Simulation summary

Q: What does PBEsol give for a (010)-oriented surface of Ni3Te2 (P21/m) (5.6-Å-thick slab)?
A: The work function is 4.6 eV.

Task: estimate the r2SCAN+D3(BJ) result for Cl_{S} in HfSnSSe3 (P3m1) (substitution level 1/4).
Answer: substitution energy E_sub -0.2 eV

Q: What does PBE give for BaPtSb (P-6m2) (remark: doubtful)?
A: The DOS within ~0.4 eV of EF is 0.586 states/eV per atom.

Task: estimate the HSE06 result for AlCl3 (C2/m).
Answer: computed band gap Eg 6.5 eV

Task: estimate the PBEsol result for a (11-20)-oriented surface of Ga2AlAs2Sb (P3m1) (4.2-Å-thick slab).
Answer: ionization potential 5.2 eV

Q: What does r²SCAN give for Sb_{Ge} in GeSi3C3Sn (P3m1) (substitution level 1/4)?
A: The DOS within ~0.4 eV of EF is 0.165 states/eV per atom.

Q: What does r²SCAN give for Co_{Os} in SrCaOsH6 (F-43m) (substitution level 1/4)?
A: The net μ_spin per cell is 1 μB and the maximum site-projected spin moment is 0.636 μB.

Task: estimate the PET-OMat-S (machine-learned potential) result for ordered In0.5Ga0.5AlSe2.5S0.5 (Pm).
Answer: K0 23 GPa

Task: estimate the HSEsol result for neutral V_{Se} in a sheet of GeAsSe (24-atom simulation cell) (remark: doubtful).
Answer: conduction band minimum below the vacuum level 4.3 eV

Q: What does PBEsol give for a (100)-oriented surface of Ga3PAs2 (Imm2) (3.9-Å-thick slab)?
A: The conduction band minimum below the vacuum level is 3.7 eV.

Task: estimate the LDA result for a (11-20)-oriented surface of ordered In0.5Ga0.5Sb (P3m1) (9.1-Å-thick slab) (remark: doubtful: it includes the strain energy of another functional's geometry).
Answer: E_surf 0.5 J/m2

Task: estimate the r²SCAN result for a (0001)-oriented surface of A-type yttrium sesquioxide (17.4-Å-thick slab).
Answer: ionization potential 6.6 eV

Q: What does HSE06 give for a (010)-oriented surface of InGaS2Te (Imm2) (15.0-Å-thick slab)?
A: The ionization potential is 5.7 eV.

Q: What does PBE give for a (001)-oriented surface of TiNbN2 (I41/amd) (6.5-Å-thick slab)?
A: The DOS within ~0.2 eV of EF is 0.565 states/eV per atom.

Task: estimate the PBE result for a (10-10)-oriented surface of NiAs-type chromium monoantimonide (10.4-Å-thick slab).
Answer: DOS within ~0.2 eV of EF 0.448 states/eV per atom, spin polarization ratio near the Fermi energy 49.01 % and maximum site-projected spin moment 3.090 μB

Q: What does PBE+D3(BJ) give for a two-dimensional crystal of ordered GaTe0.5Se0.5 (P63mc) (thickness of 3 layers) (remark: doubtful)?
A: The conduction band minimum below the vacuum level is 3.9 eV.

Q: What does PBE+D3(BJ) give for a sheet of Sn3S2Se4 (R3) (1 layer)?
A: The effective mass of electrons is 0.34 m₀.

Task: estimate the rSCAN result for the (11-20) surface of TiNbC2 (R-3m) (6.2 Å film) (remark: doubtful: it includes the strain energy of another functional's geometry).
Answer: E_surf 3.6 J/m2

Task: estimate the r2SCAN+D3(BJ) result for neutral V_{Nb} in TiNbGe4 (Amm2) (30-atom host supercell, chemical potentials taken from the elemental phases) (remark: doubtful: it includes the strain energy of another functional's geometry).
Answer: ΔEf 1.1 eV

Task: estimate the PBE result for pyrite-type CdSe2.
Answer: V/N 26 Å3/atom

Q: What does PBE give for a (0001)-oriented surface of alpha-quartz germanium(IV) oxide (P3121) (7.5-Å-thick slab) (remark: doubtful: it includes the strain energy of another functional's geometry)?
A: The E_surf is 0.9 J/m2.

Q: What does PBE give for the (11-20) surface of MgCd3S2Te2 (R3m) (6.5 Å film)?
A: The conduction band minimum below the vacuum level is 3.6 eV.

Task: estimate the PBE result for VMoGe4 (P21/m).
Answer: unit-cell edge length a 6.377 angstrom, lattice parameter b 3.440 angstrom, c 8.622 angstrom, ρ 7.681 g/cm³, average nearest-neighbor distance ⟨dNN⟩ 2.587 angstrom and angle β between the conventional lattice vectors a and c 90.04 degrees

Q: What does PBE give for Zn substituting for Mg (next to 3 Ge and 9 Mg) in Mg5Ge (R32) (1 in 20)?
A: The unit-cell edge length a is 5.423 angstrom, the c is 14.97 angstrom, the avg. dopant–NN distance (12 neighbors) is 3.082 angstrom and the change in average atomic volume is -1.282 %.

Task: estimate the PBE result for Ni2Cu3 (I4/mmm) (remark: doubtful).
Answer: DOS within ~0.2 eV of EF 0.824 states/eV per atom

Task: estimate the PBEsol result for a (11-20)-oriented surface of CoAgAl (P3m1) (7.0-Å-thick slab).
Answer: DOS within ~0.2 eV of EF 0.808 states/eV per atom, spin polarization ratio near the Fermi energy -36.51 % and maximum site-projected spin moment 1.566 μB

Task: estimate the PBEsol+D3(BJ) result for a sheet of SnSSe (P63mc) (1 layer) (remark: doubtful).
Answer: conduction band minimum below the vacuum level 5.3 eV

Task: estimate the revPBE result for a (110)-oriented surface of fcc palladium (7.0-Å-thick slab) (remark: doubtful: it includes the strain energy of another functional's geometry).
Answer: E_surf 1.4 J/m2
Experimentally, Pd (fcc, Fm-3m) has a mean surface energy of 2.1 J/m².

Task: estimate the r²SCAN result for ordered Cd0.5Mg0.25Hg0.25S0.5Te0.5 (Cm).
Answer: effective mass of electrons 0.13 m₀

Q: What does MS2 give for W_{Mo} in Li2HfMoO6 (R3) (substitution level 1/4)?
A: The computed max. energy gap near EF is 2.699 eV and the computed electronic gap between occupied and empty levels is 2.699 eV.

Q: What does PBEsol give for a (010)-oriented surface of ordered Ta0.6Nb0.4C (Immm) (8.9-Å-thick slab)?
A: The E_surf is 1.7 J/m2.

Q: What does r2SCAN+rVV10 give for a (110)-oriented surface of VFe (Pm-3m) (4.0-Å-thick slab) (remark: doubtful)?
A: The DOS within ~0.2 eV of EF is 0.737 states/eV per atom, the spin polarization ratio near the Fermi energy is -13.84 % and the maximum site-projected spin moment is 2.117 μB.